Simulation summary

We ran r2SCAN+U on NiW2O6 (Pbcn) and found that its volume is 11 Å^3/atom.
We ran PBEsol+DMFT at 600 K with a fixed double counting on Ni₂Be₃B (No. 194) (double counting: fixed, kelvin: 600) and found that its proportion of states on the magnetic ions at the poorer edge of the DMFT band gap, defined as 0 if the gap is absent or set by a broad band is 0.00 %.